Simulation summary

Q: What does r2SCAN ΔSCF on r2SCAN+rVV10 geometries give for an N atom (in C2H6N; bonded to 2 C, and to Si of the surface) of reacted Ta(NMe2)5 (split into C8H24N4Ta (on Co and Si) and C2H6N (on Si)) on bare CoSi2(111), ending in a Si-Co-Si trilayer (coverage 0.91 per nm²) (remark: not checked against measurements; other products may be lower)?
A: The core-level N 1s binding-energy shift (relative to N bonded to 2 C and Ta in gaseous Ta(NMe2)5, a mean over 5 such atoms, after adding the adsorbate-free surface's work function) is 0.42 eV, the initial-state part of the N 1s shift (relative to N bonded to 2 C and Ta in gaseous Ta(NMe2)5, a mean over 5 such atoms, after adding the adsorbate-free surface's work function) is 2.28 eV and the final-state (screening) part of the N 1s shift (relative to N bonded to 2 C and Ta in gaseous Ta(NMe2)5, a mean over 5 such atoms, after adding the adsorbate-free surface's work function) is -1.86 eV.

Task: estimate the r2SCAN ΔSCF on HSE06 geometries result for an N atom (bonded to 3 Ga at 1.84 to 1.85 Å; 2.2 Å from the defect's centre; 3.5 Å into the GaN from the interface at the N face (000-1) of GaN) at a Ga vacancy (charge -3; 4.2 Å into the GaN from the interface at the N face (000-1) of GaN) in a stack of GaN(0001)–Al2O3 interface structure (remark: atoms' shifts narrowly missed their lab check; one small model of the interface; the glass has partly ordered).
Answer: N 1s BE shift vs. the same atom without the defect -2.48 eV

Q: What does HSE06 ΔSCF on r2SCAN+rVV10 geometries give for an N atom (in H3N2; bonded to H and N, and to Ga of the surface) of the adsorbed product of the step N2H4 → NHNH2* + H* (N2H4 dissociates at a bond to H) on bare (110) face of GaAs (adsorbed at an areal density of 0.74/nm²) (remark: not checked against measurements; the product may have lower forms)?
A: The chemical shift ΔE_b of the nitrogen 1s binding energy relative to nitrogen bonded to 2 hydrogen atoms and to nitrogen in N2H4 vapour is -2.69 eV.

Q: What does PBEsol ΔSCF on HSE06 geometries give for an N atom (bonded to 4 Ga at 1.95 to 1.97 Å; 3.2 Å from the defect's centre; 3.5 Å into the GaN from the interface) at an N vacancy (charge 0; spin moment 1 μB; 4.4 Å into the GaN from the interface) in a stack of GaN(1-100)–SiO2 interface structure (remark: atoms' shifts narrowly missed their lab check; one small model of the interface; the mean of any spin-split line)?
A: The N 1s BE shift vs. the same atom without the defect is -0.18 eV.

Q: What does HSE06 ΔSCF on r2SCAN+rVV10 geometries give for an N atom (in C4H12N2Si; bonded to 2 C and Si, and to Ga of the surface) of reacted SiH(NMe2)3 (split into C4H12N2Si (on Ga and O), H (on Ga) and C2H6N (on Ga)) on pristine (010) facet of β-phase Ga2O3 (adsorbed at an areal density of 0.73/nm²) (remark: not checked against measurements; the surface is metastable, as it has a lower form; other products may be lower)?
A: The N 1s XPS chemical shift vs. gas-phase SiH[N(CH3)2]3 (N bonded to 2 C and Si) is 1.88 eV.

Q: What does HSE06 ΔSCF on r2SCAN+rVV10 geometries give for an N atom (in C8H21N2Si; bonded to 2 C and Si) of reacted SiH2(NEt2)2 (split into C8H21N2Si (on N and Si) and H (on Si)) on pristine (0001) facet of β-phase Si3N4 (adsorbed at an areal density of 0.67/nm²) (remark: not checked against measurements; the surface is metastable, as it has a lower form; other products may be lower)?
A: The ΔBE(N 1s) relative to N bonded to 2 C and Si in vapor-phase SiH2(NEt2)2 is 1.03 eV.

Task: estimate the PBEsol ΔSCF on r2SCAN geometries result for Al on Ga's site next to Sn on Ga's site in wurtzite GaN (space group P63mc) (charge +1, atom: N with 1 Al at 1.91 Å, 2 Ga at 1.98 Å and 1 Sn at 2.05 Å, 1.9 Å from the defect) (remark: such values missed their lab check).
Answer: change in nitrogen 1s binding energy from its perfect-crystal value 0.63 eV

Q: What does LAK ΔSCF on r2SCAN geometries give for an N atom (bonded to 5 Ti at 2.06 to 2.10 Å; 2.2 Å from the defect's centre; 4.3 Å into the electrode from the electrode's outer plane) at a Ti vacancy (4.3 Å into the electrode from the electrode's outer plane) in a stack of stack of ZrO2 (monoclinic, (010) orientation) between TiN(001) electrodes with its oxygen content raised by 5.5 atoms/nm² (remark: atoms' shifts narrowly missed their lab check; one small model of the interface)?
A: The N 1s BE shift vs. the same atom without the defect is -0.65 eV.

Task: estimate the PBEsol ΔSCF on r2SCAN+rVV10 geometries result for an N atom (in C7H12HfN; bonded to 2 C and Hf; accepting an H bond from O) of the adsorbed product of the step O-Hf(C5H5)(NMe2)2* + H2 → O-HfH(C5H5)(NMe2)* + HNMe2 (earlier: HfCp(NMe2)3 binds at O-H and loses NMe2 as HNMe2) on α-cristobalite SiO2(101) with 4.9 single silanols per nm² (coverage 0.61 per nm²) (remark: not checked against measurements; the product may have lower forms).
Answer: nitrogen 1s core-electron binding-energy shift relative to N bonded to 2 C and Hf in gaseous HfCp(NMe2)3, averaged over 3 such atoms 0.84 eV

Q: What does PBEsol ΔSCF on r2SCAN+rVV10 geometries give for an N atom (bonded to 2 C and Zr, and to Zr of the surface; one of 2 alike) of intact adsorbed ZrCp(NMe2)3 on hydroxylated monoclinic ZrO2(-111), with 4.5 bridging OH per nm² (coverage 0.75 per nm²) (remark: not checked against measurements; partly dissociated, with a bond stretched by over 18%; a bond of the surface opens)?
A: The N 1s core-level binding-energy shift relative to N bonded to 2 C and Zr in gaseous ZrCp(NMe2)3, averaged over 3 such atoms is -0.33 eV.

Task: estimate the PBEsol ΔSCF on r2SCAN+rVV10 geometries result for an N atom (in C2H6N; bonded to 2 C, and to 2 Rh of the surface) of the adsorbed product of the step SiMe3(NMe2) → SiMe3* + NMe2* on bare Rh(111) slab (adsorbed at an areal density of 1.01/nm²) (remark: not checked against measurements; the product may have lower forms).
Answer: core-level N 1s binding-energy shift (relative to N bonded to 2 C and Si in gaseous SiMe3(NMe2), after adding the adsorbate-free surface's work function) 0.03 eV

Q: What does HSE06 ΔSCF on r2SCAN+rVV10 geometries give for an N atom (in C9H24N3Zr; bonded to 2 C and Zr; accepting an H bond from O; one of 3 alike) of the adsorbed product of the step O-H* + Zr(NEtMe)4 → O-Zr(NEtMe)3* + HNEtMe on hydroxylated (0001) surface of hexagonal La2O3 with 10.0 OH groups per nm² (adsorbed at an areal density of 0.83/nm²) (remark: not checked against measurements; one of several forms of this termination; the surface is metastable, as it has a lower form; the product may have lower forms; a little less sure, as it converged slowly)?
A: The N 1s photoemission binding-energy shift ΔE_b from the N site bonded to 2 C and Zr in an isolated TEMAZr molecule is -1.48 eV.

Q: What does PBEsol ΔSCF on HSE06 geometries give for an N atom (bonded to 2 Si at 1.66 to 1.70 Å and 1 As at 2.04 Å; bonded to the added As; 1.8 Å into the amorphous Si3N4 from the interface) at a Si dangling bond (backed by two N and one O) with As in place of the Si (charge 0; 0.4 Å into the amorphous Si3N4 from the interface) in a stack of SiO2 on Si3N4 (remark: atoms' shifts narrowly missed their lab check; one small model of the interface)?
A: The N 1s BE shift vs. the same atom without the defect is -0.31 eV, the initial-state contribution to the N 1s core-level shift relative to the same atom without the defect is 0.06 eV and the final-state (screening) contribution to the N 1s binding energy shift relative to the same atom in the defect-free structure is -0.37 eV.

Q: What does PBEsol ΔSCF on HSE06 geometries give for an N atom (bonded to 1 H at 1.01 Å and 3 Ga at 1.95 to 1.96 Å; bonded to the added H; 4.0 Å into the Al0.25Ga0.75N from the interface at the metal face (0001) of Al0.25Ga0.75N) at interstitial H (charge +1; 3.9 Å into the Al0.25Ga0.75N from the interface at the metal face (0001) of Al0.25Ga0.75N) in a stack of Si3N4 on the polar faces of Al0.25Ga0.75N (remark: atoms' shifts narrowly missed their lab check; one small model of the interface)?
A: The N 1s BE shift vs. the same atom without the defect is 1.13 eV, the initial-state contribution to the N 1s core-level shift relative to the same atom without the defect is 0.75 eV and the final-state (screening) contribution to the N 1s binding energy shift relative to the same atom in the defect-free structure is 0.38 eV.

Task: estimate the HSE06 ΔSCF on r2SCAN+rVV10 geometries result for an N atom (bonded to 2 C and Ta, and to Hf of the surface; N-C 1.48 to 1.49 Å, N-Ta 2.26 Å, N-surface Hf 2.28 Å) of intact adsorbed Ta(NMe2)5 on monoclinic HfO2(-111) fluorinated to 18.3 F atoms/nm² (adsorbed at an areal density of 0.76/nm²) (remark: not checked against measurements; the surface is metastable, as it has a lower form; a bond of the surface opens).
Answer: shift of the N 1s binding energy relative to N bonded to 2 C and Ta in gaseous Ta(NMe2)5, mean over 5 alike atoms 2.74 eV

Task: estimate the r2SCAN ΔSCF on r2SCAN+rVV10 geometries result for an N atom (bonded to 2 C and Hf, and to Ga of the surface) of intact adsorbed Hf(NEtMe)4 on am-InGaZnO4 with a surface OH concentration of 6.9 per nm² (adsorbed at an areal density of 0.43/nm²) (remark: not checked against measurements; one small patch, and a learned potential made the glass; the surface is metastable, as it has a lower form; at best metastable, as a reacted form is lower).
Answer: N 1s binding energy shift vs. N bound to 2 C and Hf in gaseous TEMAH 0.51 eV, initial-state contribution to the N 1s core-level shift relative to N bonded to 2 C and Hf in gas-phase Hf(NEtMe)4 1.34 eV and final-state contribution to the N 1s core-level shift relative to N bonded to 2 C and Hf in gas-phase Hf(NEtMe)4 -0.83 eV

Task: estimate the PBEsol ΔSCF on r2SCAN+rVV10 geometries result for an N atom (in C8H24N4Ta; bonded to 2 C and Ta; one of 2 alike) of reacted Ta(NMe2)5 (split into C8H24N4Ta (on Ni and Si) and C2H6N (on Ni and Si)) on bare, unpassivated NiSi(010) (space group No. 62, Pnma setting, b shortest) (adsorbed at an areal density of 0.44/nm²) (remark: not checked against measurements; the thin slab distorts; the surface is metastable, as it has a lower form; other products may be lower; a charge-transfer final state, so the main line may lie higher).
Answer: core-level N 1s binding-energy shift (relative to N bonded to 2 C and Ta in gaseous Ta(NMe2)5, a mean over 5 such atoms, after adding the adsorbate-free surface's work function) 0.36 eV

Task: estimate the HSE06 ΔSCF result for an N atom (bonded to 4 Ga at 1.94 to 1.97 Å; 5.1 Å from the defect's centre; 1.0 Å into the Al0.25Ga0.75N from the interface at the Ga face (0001) of GaN) at an N vacancy (charge +1; 6.1 Å into the Al0.25Ga0.75N from the interface at the Ga face (0001) of GaN) in a stack of pseudomorphic Al0.25Ga0.75N/GaN(0001) (remark: atoms' shifts narrowly missed their lab check; one small model of the interface; the alloy is an ordered stand-in; includes this model's interface dipole).
Answer: N 1s core-level shift (CLS) from the mean binding energy inside the GaN in the absence of the defect 0.36 eV

Q: What does r2SCAN ΔSCF on HSE06 geometries give for an N atom (bonded to 3 Si at 1.70 to 1.85 Å; 1.9 Å from the defect's centre; 3.6 Å into the amorphous Si3N4 from the interface at the N face (000-1) of GaN) at a Si dangling bond (backed by three N) (charge -1; 5.2 Å into the amorphous Si3N4 from the interface at the N face (000-1) of GaN) in a stack of polar-oriented GaN with Si3N4 overlayers (remark: atoms' shifts narrowly missed their lab check; one small model of the interface)?
A: The N 1s BE shift vs. the same atom without the defect is -1.35 eV.

Task: estimate the PBEsol ΔSCF on r2SCAN+rVV10 geometries result for an N atom (bonded to 3 C; one of 2 alike) of intact adsorbed 1,3-dimethylimidazol-2-ylidene on hydroxylated anatase TiO2(001), with 4.7 terminal OH per nm² (coverage 0.78 per nm²) (remark: not checked against measurements; the real surface's full reconstruction is left out; at best metastable, as a reacted form is lower).
Answer: core-level shift ΔE_B of N 1s referenced to N bonded to 3 C in isolated IMe molecules 0.50 eV

Task: estimate the PBEsol ΔSCF on r2SCAN+rVV10 geometries result for an N atom (bonded to 2 C and Hf, and to Ir of the surface; one of 2 alike) of intact adsorbed HfCp(NMe2)3 on bare Ir(111) slab (adsorbed at an areal density of 0.98/nm²) (remark: not checked against measurements; partly dissociated, with a bond stretched by over 18%).
Answer: core-level N 1s binding-energy shift (relative to N bonded to 2 C and Hf in gaseous HfCp(NMe2)3, a mean over 3 such atoms, after adding the adsorbate-free surface's work function) 0.98 eV

Q: What does PBEsol ΔSCF on r2SCAN+rVV10 geometries give for an N atom (in C8H20N2OTa; bonded to 2 C and Ta) of the adsorbed product of the step O-Ta(NtBu)(NEt2)2* + H2O → O-Ta(NtBu)(NEt2)(OH)* + HNEt2 (earlier: Ta(NtBu)(NEt2)3 binds at O-H and loses NEt2 as HNEt2) on am-Ta2O5 with a surface OH concentration of 4.7 per nm² (adsorbed at an areal density of 0.79/nm²) (remark: not checked against measurements; one small patch, and a learned potential made the glass; the surface is metastable, as it has a lower form; the product may have lower forms)?
A: The core-level N 1s binding-energy shift relative to N bonded to 2 C and Ta in gaseous Ta(NtBu)(NEt2)3 is 0.05 eV.

Task: estimate the r2SCAN ΔSCF on r2SCAN+rVV10 geometries result for an N atom (in a molecule with no bond to the surface; bonded to 2 C and Mo; one of 2 alike) of intact adsorbed Mo(NtBu)2(NMe2)2 on hydroxylated α-Al2O3(0001) surface with 15.3 bridging OH groups per nm² (adsorbed at an areal density of 0.73/nm²) (remark: not checked against measurements).
Answer: ΔE_B(N 1s) vs. N bonded to 2 C and Mo in gas-phase Mo(NtBu)2(NMe2)2 -0.66 eV, initial-state part of the N 1s shift (relative to N bonded to 2 C and Mo in gaseous Mo(NtBu)2(NMe2)2) 0.05 eV and final-state (screening) part of the N 1s shift (relative to N bonded to 2 C and Mo in gaseous Mo(NtBu)2(NMe2)2) -0.71 eV

Q: What does PBEsol ΔSCF on r2SCAN geometries give for an oxygen–silicon defect pair (ON–SiB) in hexagonal BN (at the measured lattice, charge -2, atom: N with 2 B at 1.42 to 1.43 Å and 1 Si at 1.79 Å, 1.6 Å from the defect) (remark: such values missed their lab check)?
A: The change in nitrogen 1s binding energy from its perfect-crystal value is -2.00 eV.